Calculated properties

short-circuited Au(001)/PbTiO$_{3}$(001)/Au(001) capacitor with a tetragonal P4mm film, 16 cation planes thick, ending in TiO2 below and PbO above, fcc Au strained to fit the film, abrupt single-domain model, polarized toward the top interface, reached by spontaneous reversal from the opposite polarity, planes counted from the interface that the polarization points away from | r2SCAN+rVV10 (remark: not checked against measurements; the electrode is strained by up to 5.7%) | mean cation Bader charge in cation plane 13: 2.31 e | mean cation Bader charge in cation plane 14: 1.43 e | mean cation Bader charge in cation plane 15: 2.30 e | mean cation Bader charge in cation plane 16: 1.21 e
gaseous C4H2, name: butadiyne | binary-encounter-Bethe (BEB) theory on G0W0 levels//ωB97X-D3(BJ) (remark: not checked against measurements) | total electron-impact ionization cross section at 100 eV: 8.04 Å² | total electron-impact ionization cross section at 200 eV: 6.33 Å² | total electron-impact ionization cross section at 500 eV: 3.70 Å² | total electron-impact ionization cross section at 1000 eV: 2.24 Å²